First-principles data

At the hybrid DFT (HSE06) level, an O vacancy with added N near the interface of amorphous SiO2 on amorphous InGaZnO4 (model 2) (0.5 Å into the amorphous InGaZnO4 from interface 1) (remark: one site in one model; includes a wider rearrangement of the stack; a lower structure may be missing; not checked against measurements) shows a passivation reaction energy at the midgap Fermi level of amorphous InGaZnO4, chemical potential set by N2 molecules (negative if exothermic) of 3.02 eV and a ΔE_pass for NH3 → passivated defect + 3/2 H2, EF at midgap of a-InGaZnO4 (negative = exothermic) of 4.13 eV.
At the hybrid DFT (HSE06) level, an O vacancy with added N near the interface of amorphous Al2O3 on amorphous InGaZnO4 (0.4 Å into the amorphous Al2O3 from interface 2) (remark: one site in one model; includes a wider rearrangement of the stack; an unsure charge correction; a lower structure may be missing; not checked against measurements) shows a passivation reaction energy at the midgap Fermi level of amorphous InGaZnO4, chemical potential set by N2 molecules (negative if exothermic) of 1.54 eV and a ΔE_pass for NH3 → passivated defect + 3/2 H2, EF at midgap of a-InGaZnO4 (negative = exothermic) of 2.65 eV.